Simulation summary

[Ca(C2H4NO2)(H2O)5]⁺ dissolved in water (pentagonal bipyramidal, singlet, ligand bound by 2 carboxyl O; ligand, in any protonation state: glycinate) was studied in ωB97M-V/SMD//B3LYP-D4 with no outer waters, where its intrinsic atomic orbital charge on Ca equals 1.76 e, its intrinsic atomic orbital charge on the glycinate ligand equals -0.92 e, its mean intrinsic atomic orbital charge per water ligand equals 0.03 e and its intrinsic atomic orbital charge on the most positive H equals 0.431 e.